{"formula": "α-cristobalite SiO2(101) surface with 4.9 single silanol groups/nm²", "case": "reaction O-SiI3* + NH3 → O-SiI2(NH2)* + HI (co-reactant's ligand exchange; following O-H* + SiI4 → O-SiI3* + HI; the grafted Si is bonded to one O of the surface), slab area 1.63 nm² per cell", "xc": "transition-state theory on r²SCAN+rVV10", "remark": "this method missed its lab check on barriers", "log10 of the rate constant of crossing the barrier in s⁻¹ (from the adsorbed state, 300 °C)": 8.8, "log10 of the rate constant of crossing the barrier in s⁻¹ (from the adsorbed state, 400 °C)": 9.7}